First-principles data

Compound, System, Theory, Remark, ¹¹⁵In nuclear quadrupole coupling constant [MHz], net unpaired spin inside the atomic Voronoi polyhedron [electrons]
bixbyite In₂O₃, "W–vacancy defect pair (W_{In}–V_{In}), charge +1, spin 1/2, on the In site with 6 O at a mean 2.18 Å and the In site with 6 O at a mean 2.19 Å, about C1 symmetry, nucleus: In with 6 O at 2.11 to 2.22 Å, 2.16 Å from the atom with the most spin", PBEsol on HSE06 geometries, this charge is never the stable one, -101, -0.005